Calculated properties

C15 MgZn<sub>2</sub> / r²SCAN / D<sub>calc</sub> 5.350 g/cm³ / mean NN distance 2.720 Å / lattice parameter a 7.275 Å / average Zn-site bond length (6 nearest neighbors) 2.572 Å [expt.: MgZn2 (η', distorted Ni2In (B8_2) type, P21/m): density 4.34 g/cm³ (density from lattice constants, precipitate in Al-Zn-Mg alloy, electron diffraction)]
CaLaSi2 (space group Cmcm) / r²SCAN+D3(BJ) / ΔH<sub>f</sub> -0.7 eV atom⁻¹
Ca<sub>3</sub>MgC<sub>6</sub> (space group Pm, no. 6) / PBEsol / ΔH<sub>f</sub> 0.0 eV atom⁻¹
ordered GaP<sub>0.6</sub>As<sub>0.4</sub> (space group C2, no. 5) / DD-RSH-CAM / theoretical smallest valence-to-conduction band gap at the same k-point 2.257 eV [expt.: GaP0.6As0.4 (alloy, F-43m): smallest direct gap 2.16 eV (polycrystal, 1e+17 carriers per cm³, 300 K, electroreflectance)]
ScZr<sub>3</sub> (space group P-6m2, no. 187) / HSE06 / bulk elastic modulus 85 GPa
ZrTiV2Si2 (space group P4mm) / WC / theoretical band-gap energy 0.0 eV
GaAlNSb (space group Pmc2<sub>1</sub>, no. 26) / MS2 / electronic DOS in a window of about ±0.2 eV centered on the Fermi energy 0.183 states/eV per atom
AgO (space group P42/mmc) / r²SCAN / lattice parameter a 3.228 Å / unit-cell parameter c 5.564 Å / D<sub>calc</sub> 7.093 g/cm³ / mean NN distance 2.131 Å [expt.: AgO (P21/c): density 7.483 g/cm³ (298 K)]